According to PBEsol, the band of the Si-H stretch of SiH bonded to Ge and two Si (one mode per cell) at the reacting site after the step Cl* + H* → HCl(g) (with one atom from each of two neighbouring top atoms that aren't dimerised (SiH-Cl and GeH-H); each site atom also has an outer H) on Si(001)-2×1 with adsorbed H on all spectator sites (in-plane cell area of 2.4 nm²) (remark: the product may have lower forms) has a harmonic wavenumber of 2097 cm-1.
According to PBEsol, the band of the Si-Cl stretch of Cl bonded to Si (mixed with the skeletal bend at Si bonded to two C, Cl and O; one mode per cell) at the reacting site after the step O-H* + SiMe3Cl → O-SiMe2Cl* + CH4 on α-cristobalite SiO2(101) with a single-silanol density of 4.9 nm⁻² (in-plane cell area of 1.6 nm²) (remark: such values missed their lab check in r2SCAN+rVV10; the product may have lower forms) has a harmonic wavenumber of 440 cm-1.